{"compound": "In segregated to the coincidence interface between Mo(110) and body-centered cubic Ta(110)", "system": "one impurity atom per 0.63 nm², near-coincidence match of 9:8 surface cells, in-plane rotation 19.5°, misfit accommodated by straining the tantalum 1.1% and 1.1%", "method": "PBEsol", "remark": "not checked against measurements; an idealized interface, with no sites tried inside the Ta; an atom of the conductor has entered the other material", "segregation energy at the preferred site with respect to the substitutional position in bulk Mo (negative = exothermic) [eV]": 0.02}
{"compound": "amorphous InGaZnO_x (In/Ga/Zn molar ratio 1/4/1)", "system": "48 Ga atoms, quenched, defect-free, sample ID 8", "method": "LAK on r2SCAN geometries", "remark": "such values missed their lab check; a learned potential made the glass", "avg. ⁷¹Ga QCC magnitude (C_Q, all sites) [MHz]": 16.5, "mean gallium-71 quadrupolar coupling magnitude C_Q for the 30 atoms with 4 oxygen nearest neighbours [MHz]": 15.8, "mean gallium-71 quadrupolar coupling magnitude C_Q for the 14 atoms with 5 oxygen nearest neighbours [MHz]": 16.1, "mean gallium-71 quadrupolar coupling magnitude C_Q for the 4 atoms with 6 oxygen nearest neighbours [MHz]": 23.5}